hexagonal cobalt metal (P63/mmc), fluorine in an interstitial position (F_i), FM state, most stable position, F 6-fold coordinated to Co by RPBE → F vibrational energy ħω (lowest of three modes, frozen host lattice) 38 meV, F LVM energy (middle of 3 modes, fixed host) 44 meV, energy of the highest of the three local vibrational modes of F in a frozen host lattice 44 meV